Simulation summary

wurtzite AlN co-doped with 12.5% Mg and 12.5% Hf on the cation sublattice, with the dopants forming complete columns along the c axis, stress-free, Al36Mg6Hf6N48 cell by r2SCAN+rVV10 (remark: the same calculation in HSE06 missed its lab check) -> calculated electronic band gap (counting any defect levels) 4.0 eV
gaseous BMe2(OH2), name: aquadimethylboron by ωB97M-V//ωB97X-D3(BJ) -> energy change of the cation on relaxation from the neutral geometry -1.43 eV
beta-Si$_{3}$N$_{4}$, C interstitial (C$_{i}$), net spin 1 μB at charge +1 and 2 μB at charge 0, in a metastable form at charge 0 by HISS (remark: from an extrapolated curve; such values missed their lab check) -> structural relaxation energy of the q = 0 state from the atomic positions of the q = +1 state 3.40 eV
cubic Mo (space group Im$\bar{3}$m), in compression along [111], other stresses relaxed by r2SCAN (remark: past the first instability in r2SCAN) -> lowest phonon frequency at 12% compressive strain (small-supercell wavevectors, translational modes excluded, negative if imaginary) -1.62 THz, lowest phonon frequency at 20% compressive strain (small-supercell wavevectors, translational modes excluded, negative if imaginary) -3.02 THz, lowest phonon frequency at 30% compressive strain (small-supercell wavevectors, translational modes excluded, negative if imaginary) -10.50 THz
the gas-phase reaction InF3(thf) → InF3 + THF, thf: tetrahydrofuran by PBE0-D3(BJ) (remark: this method missed its lab check) -> bond dissociation energy at 298 K (as an enthalpy) 120.0 kJ/mol, entropy of reaction at 298 K and 1 bar 149 J/(mol K)
ZrSi2-type HfSi$_{2}$ by r2SCAN+SOC (remark: not checked against measurements) -> a-axis ρ₀λ figure of merit in the constant-mean-free-path approximation 20.4 ×10⁻¹⁶ Ω m², ρλ along the b axis at constant λ 41.4 ×10⁻¹⁶ Ω m², resistivity–mean free path product for transport along c, constant-λ approximation 16.6 ×10⁻¹⁶ Ω m², direction-averaged ρ₀λ product (constant mean free path approximation) 22.5 ×10⁻¹⁶ Ω m²
gaseous Se(SiH3)Cl⁻, doublet, anion of: chloro(silyl)selenium by ωB97X-D3(BJ) -> Se–Si distance 2.226 Å, Se–Cl distance 2.811 Å, ∠Cl–Se–Si 73 degrees
CuAu-I ordered In$_{0.5}$Ga$_{0.5}$As, vacancy–vacancy complex (VAs–VGa), an ordered alloy, in its lowest form at each charge by HSE06 (remark: a charge isn't stable at this strain; not checked against measurements) -> thermodynamic transition level ε(0/-2) relative to the valence band maximum at a hydrostatic volumetric strain of +1.5% 0.536 eV, CTL (0/-2) referenced to the valence band edge, +2% in-plane biaxial strain on (001) 0.651 eV
free-standing (101)-oriented anatase TiO$_{2}$ film (I41/amd, 4 cation layers thick), 2×1 cell, with 2 HF taken up on each face per 39 Å² cell by r2SCAN+rVV10 (remark: not checked against measurements) -> mean metal–ligand bond distance ⟨d⟩ in metal layer 1 numbered from the surface and averaged over the two faces 1.932 Å, mean metal–ligand bond distance ⟨d⟩ in metal layer 2 numbered from the surface and averaged over the two faces 1.946 Å
amorphous ternary oxide containing indium and gallium in a mole ratio of 1 to 5, Ga atom (bonded to 5 O; 2.39 Å from the defect) at an O vacancy holding two H (charge +2; as one H on metal and a hydroxyl; the missing O was bonded to 1 In and 3 Ga; nearest metals Ga at 1.9 Å, Ga at 2.2 Å, Ga at 2.3 Å, In at 2.5 Å and Ga at 3.6 Å) by LAK on r2SCAN geometries (remark: such values missed their lab check; a learned potential made the glass) -> C_Q (e²qQ/h) of ⁷¹Ga -30.0 MHz
amorphous In-Ga-Zn oxide (In:Ga:Zn = 2:1:1), Zn atom (bonded to 4 O; 3.96 Å from the defect) at an O vacancy holding one H (charge -1; as H on metal; the missing O was bonded to 4 In; nearest metals In at 1.9 Å, In at 2.4 Å, In at 2.7 Å, In at 2.9 Å and In at 3.5 Å) by HSE06 on r2SCAN geometries (remark: such values missed their lab check; a learned potential made the glass; it may ionize in a larger cell; metals trap two of the electrons, and in HSE06 such forms are almost never as stable as charge +1) -> QCC C_Q for Zn-67 17.8 MHz
peroxide defect formed by hole self-trapping (charge state +2) in a-InGaZnO$_{4}$ (cooling rate 3 K/ps), on atoms within a few Å of an O site at the top of the valence band, originally bonded to Ga at 1.86 Å, Zn at 1.88 Å, In at 2.10 Å, Zn at 2.15 Å by HISS (remark: a learned potential made the glass; not checked against measurements, and a related check on crystals missed; one site in one model) -> E$_{c}$ − ε(2+/0) 2.10 eV, ε(2+/0) − E$_{v}$ 1.40 eV
CoSi2 (space group Fm-3m), free-standing 1.84 nm thick (111) film, 18 atomic layers, both faces Si-terminated and cut 0.77 Å above the next Co layer, with 8.2 F atoms/nm² adsorbed in an ordered layer on the top face by r2SCAN (remark: partly reconstructed from the ideal cut) -> N(E$_{F}$) per atom of the conductor 0.389 states/(eV atom)
nonpolar orthorhombic Pbcn polymorph of Hf$_{0.5}$Zr$_{0.5}$O$_{2}$ at cation fractions of 12.5% Y and 12.5% Ta, stress-free, one quasi-random Hf12Zr12Y4Ta4O64 cell by PBEsol (remark: not checked against measurements) -> energy referenced to the polar Pca21 structure 60.6 meV per formula unit
ethylenediamine-assisted hydrolysis of the Si–N bond in the silicon nitride cluster model Si(NHSiH$_{3}$)$_{2}$F-NHSiH$_{3}$ in aqueous solution, 3 further explicit waters, etchant at 1 mol/L, associative path by PBE0-D3(BJ)/SMD//B3LYP-D4 (remark: this method missed its lab check; the change with temperature is unreliable; ωB97M-V's Si-N barriers are far below those from measured etch rates) -> log10 of the per-bond transition state theory rate in s⁻¹ at 80 °C in 1 M etchant 4.1
electron-impact ion-pair formation from gas-phase CF$_{3}$OCF$_{3}$ producing CF$_{3}$O⁻ and CF$_{3}$⁺, parent molecule: bis(trifluoromethyl) ether by r2SCAN-D4//ωB97X-D3(BJ) (remark: not checked against measurements) -> thermochemical threshold at 0 K 8.97 eV
W(NtBu)2(NMe2)2 adsorbed on hydroxylated monoclinic HfO2(-111), with 2.3 terminal OH, 2.3 bridging OH and 2.3 H2O per nm², coverage 0.57 per nm², intact by ωB97M-V//r2SCAN+rVV10 (remark: not checked against measurements) -> adsorption energy E$_{ads}$ (negative = exothermic) -1.17 eV
single gas-phase pair of neutral F and Ta atoms, lowest electronic state found, relative to the separate atoms by scalar-relativistic CCSD(T) (remark: not checked against measurements; lacks spin-orbit coupling, which matters here) -> interaction energy at a separation of 0.8 Å 161.4 eV, interaction energy at a separation of 0.9 Å 93.41 eV, interaction energy at a separation of 1 Å 53.96 eV, interaction energy at a separation of 1.1 Å 30.13 eV, interaction energy at a separation of 1.2 Å 15.21 eV, interaction energy at a separation of 1.3 Å 5.854 eV
B3 AlSb, Al-site B (BAl), neutral, 1e20 defects/cm³ by PBEsol (partly with r2SCAN force constants) + T-matrix and Boltzmann transport (remark: the same calculation in r2SCAN missed its lab check) -> LTC at 300 K with a 20 nm boundary MFP 3.83 W/mK, LTC at 300 K with a 100 nm boundary MFP 7.94 W/mK, LTC at 300 K with a 1000 nm boundary MFP 16.1 W/mK
amorphous In-Zn oxide (In:Zn = 1:2), Zn atom (neighbours O at 1.90, 1.92 and 1.96 Å; nearest metal In at 2.86 Å; 3.41 Å from the defect) at an O vacancy holding one H (charge 0; as H on metal; the missing O was bonded to 4 Zn; nearest metals Zn at 1.7 Å, Zn at 1.8 Å, Zn at 2.3 Å, Zn at 3.2 Å and Zn at 3.4 Å) by r2SCAN (remark: a learned potential made the glass; this form is never the stable one in HSE06) -> integrated s spin density within the atom's PAW sphere -0.005 electrons, spin-up minus spin-down p occupancy of the atom's PAW sphere -0.001 electrons, d-projected spin population within the atomic PAW sphere 0.018 electrons
wet-etch step in which aqueous F⁻ breaks the Ge-Sn bond of the GeSn cluster model GeF$_{3}$-SnH$_{3}$, 3 further explicit waters, etchant at 1 mol/L, associative path by r2SCAN-D4/SMD//B3LYP-D4 (remark: this method missed its lab check; the change with temperature is unreliable) -> log10 of the per-bond transition state theory rate in s⁻¹ at 80 °C in 1 M etchant -2.7
CF$_{4}$ adsorbed on OH-terminated amorphous SiO$_{2}$ (4.1 OH nm⁻²), coverage 0.69 per nm², intact by RPBE-D3//r2SCAN+rVV10 (remark: the same calculation in r2SCAN+rVV10 missed its lab check; one small patch, and a learned potential made the glass; the surface is metastable, as it has a lower form) -> adsorption energy E$_{ads}$ (negative = exothermic) -0.21 eV
gaseous SiMe2(OH)2, name: dihydroxydimethylsilane by ωB97X-D3(BJ) -> net atomic charge of silicon in the Hirshfeld scheme 0.48 e, q$_{Hirshfeld}$ per Me ligand -0.08 e, q$_{Hirshfeld}$ per OH ligand -0.16 e
single gas-phase pair of neutral P and Ru atoms, lowest electronic state found, head-on collision, by centre-of-mass energy by scalar-relativistic CCSD(T) (remark: not checked against measurements) -> r$_{min}$ at 1 eV 1.614 Å, r$_{min}$ at 3 eV 1.553 Å, r$_{min}$ at 10 eV 1.419 Å, r$_{min}$ at 30 eV 1.236 Å, r$_{min}$ at 100 eV 1.002 Å, r$_{min}$ at 300 eV 0.775 Å
α-AlF$_{3}$ (01$\bar{1}$2) surface with one additional AlF$_{3}$ unit on it, ligand transfer F* + BBr3 → Br* + BFBr2, which hands Br to the added Al atom (originally bonded to 5 F), 1.92 nm² cell by HSE06-D3(BJ)//r2SCAN+rVV10 (remark: r2SCAN+rVV10 missed its lab check on barriers; the barrier may be largely the molecule's release from another site) -> activation barrier relative to the adsorbed state 0.87 eV, apparent activation barrier relative to the separated reactants 0.13 eV, reverse reaction barrier with the products still adsorbed 1.18 eV, overall barrier including desorption (largest rise from any state to a later one) 0.87 eV
normal O site near the interface of an amorphous HfO$_{2}$ film on amorphous InGaZn$_{4}$O$_{7}$, 4.0 Å into the amorphous InGaZn4O7 from interface 2, total charge +1, reaction: O-H → H on another O, sought towards the channel's middle by r2SCAN (remark: one path at one site in one model; only H's modes are counted; not checked against measurements) -> ZPE correction to the forward barrier (H) -0.144 eV, zero-point energy of the transition state minus that of the reactant state, with deuterium -0.102 eV, ΔE$_{ZPE}$,rev (H) -0.139 eV, ZPVE correction to the reverse reaction barrier with D -0.098 eV, ZPE(final state) − ZPE(initial state), H isotope -0.005 eV, difference in zero-point energy between products and reactants, with deuterium -0.003 eV
In–O bond cleavage in In(OH)$_{2}$(H$_{2}$O)-OIn(OH)$_{2}$(H$_{2}$O) (a cluster model of In$_{2}$O$_{3}$) by H$_{2}$O$_{2}$ in aqueous solution with the reagent's O–O bond left intact, 3 further explicit waters, etchant at 1 mol/L, a path on which the metal first binds the new group by PBE0-D3(BJ)/SMD//B3LYP-D4 (remark: this method missed its lab check; includes the metal's uptake of water; the metal may hold too few waters; forms with a further bridge, which can be much lower, were left out) -> Gibbs free energy of association of the separated reactants into the reactant complex at 25 °C -33.8 kJ/mol, ΔG‡(TS1) vs. separated reactants (In–O formation, 25 °C) -15.9 kJ/mol, Gibbs energy change at 25 °C from the separated reactants to the first intermediate (bond uncleaved, metal bearing a new group other than water) -24.5 kJ/mol, Gibbs free energy change from the isolated reactants to the second transition state (involving 2 H transfers) at 25 °C -22.2 kJ/mol, Gibbs energy of the 2nd intermediate with respect to the infinitely separated reactants at 25 °C (bond retained, new group other than water coordinated to the metal) -31.0 kJ/mol, relative Gibbs energy of TS3 (In-O scission, 25 °C, separated reactants = 0) 3.4 kJ/mol
the reaction MoBr2* → MoBr* + Br* on Si-terminated Mo3Si(110) by RPBE//rev-vdW-DF2 -> activation energy from the adsorbed reactant 0.22 eV
orthorhombic LuSi (space group Cmcm), (010) top surface, current in that plane and perpendicular to [001], single crystal with fully diffuse surfaces by r2SCAN + a Boltzmann size-effect model (remark: not checked against measurements; its bulk resistivity comes from a calculation that missed its lab check) -> resistivity of a 5 nm wide square wire at 295 K 168 μΩ-cm, resistivity of a 10 nm wide square wire at 295 K 108 μΩ-cm, resistivity of a 20 nm wide square wire at 295 K 79.0 μΩ-cm
rutile TiO2, (100) film strained 25% of the way to the lattice of RhO2, space group Pnnm, the ideal rutile cell's axes by PBEsol on r2SCAN+rVV10 geometries (remark: this method missed its lab check) -> optical dielectric constant along the a axis 7.53, ion-clamped dielectric constant along b 7.50, ε$_{∞}$ (E ∥ c) 8.88
tetragonal Al$_{3}$Hf (space group I4/mmm), interstitial Hf (Hf$_{i}$), in an open site, not as a dumbbell, lowest such form found, D022 structure by RPBE + dilute-defect thermodynamics (remark: not checked against measurements) -> apparent defect formation energy at 300 °C, stoichiometric composition 3.49 eV, apparent defect formation energy at 300 °C, 0.2 at.% excess Al 4.95 eV, apparent defect formation energy at 300 °C, 0.2 at.% excess Hf 2.76 eV
*Al(N(CH$_{3}$)$_{2}$)3Cl → *Al(N(CH$_{3}$)$_{2}$)2Cl + *N(CH$_{3}$)$_{2}$ on Al$_{3}$Ti(110) (Al-terminated) by optB88-vdW//rev-vdW-DF2 (remark: this method puts whole depositions too far uphill) -> ΔE$_{rxn}$ (species adsorbed separately) -0.81 eV